Calculated properties

At the HSE06 on r²SCAN geometries level, an In atom (neighbours O at 2.11, 2.17, 2.20, 2.25 and 2.30 Å; H at 1.92 Å; nearest metal Ga at 3.11 Å; 1.92 Å from the defect) at an O vacancy holding one H (charge +1; as H on metal; the missing O was bonded to 3 In and 1 Ga; nearest metals In at 2.2 Å, Ga at 2.3 Å, In at 2.3 Å, In at 2.7 Å and Ga at 3.6 Å) in amorphous InGaZnO4 (remark: such values missed their lab check, which had only other elements; a learned potential made the glass) shows a quadrupole coupling constant C_Q of ¹¹⁵In of 156 MHz and a η_Q of 0.52.

At the LAK on r²SCAN geometries level, an In atom (bonded to 6 O; 2.51 Å from the defect) at interstitial H (charge +1; as a hydroxyl; nearest metals In at 2.5 Å, In at 2.7 Å, In at 2.7 Å, In at 2.9 Å and In at 3.2 Å) in amorphous indium gallium oxide with an atomic In:Ga ratio of 3:1 (remark: such values missed their lab check, which had only other elements; a learned potential made the glass) shows a quadrupole coupling constant C_Q of ¹¹⁵In of 146 MHz.

At the LAK on r²SCAN geometries level, an In atom (bonded to 5 O; to 4 O without the defect; 3.46 Å from the defect) at interstitial H (charge +1; as a hydroxyl; nearest metals In at 2.7 Å, In at 2.8 Å, In at 3.1 Å, In at 3.2 Å and In at 3.2 Å) in In2O3 in the amorphous phase (remark: such values missed their lab check, which had only other elements; a learned potential made the glass; includes a lasting rearrangement of the glass; the sign means little, as η is near 1) shows a quadrupole coupling constant C_Q of ¹¹⁵In of -256 MHz.

At the HSE06 on r²SCAN geometries level, an In atom (bonded to 5 O; to 6 O without the defect; 3.02 Å from the defect) at an O vacancy (charge +2; the missing O was bonded to 2 In and 2 Zn; nearest metals In at 2.0 Å, Zn at 2.3 Å, Zn at 2.3 Å, In at 3.0 Å and Zn at 3.4 Å) in amorphous phase of In-Ga-Zn-O with 3:1:1 cation stoichiometry (remark: such values missed their lab check, which had only other elements; a learned potential made the glass; includes a lasting rearrangement of the glass) shows a quadrupole coupling constant C_Q of ¹¹⁵In of -114 MHz.

According to r²SCAN, an In atom (bonded to 6 O; 3.83 Å from the defect) at an O vacancy (charge +2; the missing O was bonded to 2 In and 1 Zn; nearest metals In at 2.5 Å, In at 2.5 Å, Zn at 2.6 Å, Ga at 2.7 Å and Ga at 3.4 Å) in amorphous phase of In-Ga-Zn-O with 2:1:1 cation stoichiometry (remark: such values missed their lab check, which had only other elements; a learned potential made the glass) has a quadrupole coupling constant C_Q of ¹¹⁵In of 128 MHz and a η_Q of 0.32.

At the r²SCAN level, an In atom (bonded to 5 O; 3.32 Å from the defect) at an O vacancy (charge +2; the missing O was bonded to 3 In; nearest metals In at 2.3 Å, In at 2.5 Å, In at 3.0 Å, In at 3.2 Å and In at 3.3 Å) in amorphous phase of In-Ga-Zn-O with 5:1:6 cation stoichiometry (remark: such values missed their lab check, which had only other elements; a learned potential made the glass; includes a lasting rearrangement of the glass) shows a quadrupole coupling constant C_Q of ¹¹⁵In of 132 MHz and a η_Q of 0.86.

At the LAK on r²SCAN geometries level, an In atom (bonded to 6 O; 3.31 Å from the defect) at an O vacancy holding one H (charge -1; as H on metal; the missing O was bonded to 3 In; nearest metals In at 2.1 Å, In at 2.2 Å, In at 2.4 Å, Ga at 2.9 Å and In at 3.5 Å) in amorphous phase of In-Ga-Zn-O with 10:1:1 cation stoichiometry (remark: such values missed their lab check, which had only other elements; a learned potential made the glass; it may ionize in a larger cell; metals trap two of the electrons, and in HSE06 such forms are almost never as stable as charge +1; includes a lasting rearrangement of the glass) shows a quadrupole coupling constant C_Q of ¹¹⁵In of -75 MHz.

At the LAK on r²SCAN geometries level, an In atom (bonded to 5 O; 2.92 Å from the defect) at interstitial H (charge +1; as a hydroxyl; nearest metals Zn at 2.5 Å, Zn at 2.5 Å, In at 2.7 Å, In at 2.9 Å and Zn at 3.1 Å) in amorphous indium zinc oxide with an atomic In:Zn ratio of 1:2 (remark: such values missed their lab check, which had only other elements; a learned potential made the glass; includes a lasting rearrangement of the glass; the sign means little, as η is near 1) shows a quadrupole coupling constant C_Q of ¹¹⁵In of 82 MHz.

At the r²SCAN with semicore states level, an In atom (bonded to 5 O at 2.08 to 2.21 Å) in amorphous indium zinc oxide with an atomic In:Zn ratio of 1:1 (melt-quench model no. 1, without defects) (remark: such values missed their lab check, which had only other elements; a learned potential made the glass) shows a quadrupole coupling constant C_Q of ¹¹⁵In of 379 MHz.

According to r²SCAN, an In atom (bonded to 6 O; 3.02 Å from the defect) at interstitial H (charge -1; as a hydroxyl; nearest metals Zn at 2.4 Å, In at 2.6 Å, In at 2.6 Å, In at 3.0 Å and In at 3.0 Å) in amorphous phase of In-Ga-Zn-O with 4:2:3 cation stoichiometry (remark: such values missed their lab check, which had only other elements; a learned potential made the glass; it may ionize in a larger cell; metals trap two of the electrons, and in HSE06 such forms are almost never as stable as charge +1; includes a lasting rearrangement of the glass; the sign means little, as η is near 1) has a quadrupole coupling constant C_Q of ¹¹⁵In of -55 MHz and a η_Q of 0.94.

At the r²SCAN level, an In atom (bonded to 6 O; 2.73 Å from the defect) at interstitial H (charge +1; as a hydroxyl; nearest metals In at 2.7 Å, In at 2.7 Å, In at 2.7 Å, Ga at 3.0 Å and In at 3.3 Å) in amorphous indium gallium oxide with an atomic In:Ga ratio of 1:1 (remark: such values missed their lab check, which had only other elements; a learned potential made the glass) shows a quadrupole coupling constant C_Q of ¹¹⁵In of 146 MHz and a η_Q of 0.48.

According to r²SCAN, an In atom (bonded to 6 O; 3.72 Å from the defect) at interstitial H (charge -1; as H on metal; nearest metals In at 1.8 Å, Ga at 2.0 Å, Ga at 2.6 Å, Zn at 2.8 Å and In at 3.4 Å) in amorphous phase of In-Ga-Zn-O with 5:1:3 cation stoichiometry (remark: such values missed their lab check, which had only other elements; a learned potential made the glass; usually not the lowest form at this charge) has a quadrupole coupling constant C_Q of ¹¹⁵In of 196 MHz and a η_Q of 0.88.

At the LAK on r²SCAN geometries level, an In atom (bonded to 5 O; to 6 O without the defect; 2.38 Å from the defect) at an O vacancy (charge +2; the missing O was bonded to 1 In and 2 Zn; nearest metals Zn at 2.2 Å, Zn at 2.3 Å, In at 2.4 Å, Zn at 3.1 Å and In at 3.1 Å) in amorphous phase of In-Ga-Zn-O with 2:1:3 cation stoichiometry (remark: such values missed their lab check, which had only other elements; a learned potential made the glass) shows a quadrupole coupling constant C_Q of ¹¹⁵In of -321 MHz.

At the HSE06 on r²SCAN geometries level, an In atom (bonded to 6 O; to 5 O without the defect; 3.35 Å from the defect) at an O vacancy (charge +2; the missing O was bonded to 2 In and 1 Zn; nearest metals Zn at 2.0 Å, In at 2.3 Å, In at 2.6 Å, Ga at 3.2 Å and Zn at 3.3 Å) in amorphous In-Ga-Zn oxide (In:Ga:Zn = 3:1:2) (remark: such values missed their lab check, which had only other elements; a learned potential made the glass) shows a quadrupole coupling constant C_Q of ¹¹⁵In of 312 MHz.

According to r²SCAN, an In atom (bonded to 6 O; 2.77 Å from the defect) at interstitial H (charge +1; as a hydroxyl; nearest metals In at 2.6 Å, Zn at 2.7 Å, In at 2.7 Å, In at 2.7 Å and In at 2.8 Å) in amorphous phase of In-Ga-Zn-O with 2:1:2 cation stoichiometry (remark: such values missed their lab check, which had only other elements; a learned potential made the glass) has a quadrupole coupling constant C_Q of ¹¹⁵In of 190 MHz and a η_Q of 0.84.

According to LAK on r²SCAN geometries, an In atom (bonded to 6 O; to 5 O without the defect; 2.70 Å from the defect) at interstitial H (charge +1; as a hydroxyl; nearest metals In at 2.7 Å, In at 2.8 Å, In at 2.9 Å, In at 3.0 Å and In at 3.1 Å) in amorphous In-Ga-Zn oxide (In:Ga:Zn = 4:1:1) (remark: such values missed their lab check, which had only other elements; a learned potential made the glass; includes a lasting rearrangement of the glass) has a quadrupole coupling constant C_Q of ¹¹⁵In of -268 MHz.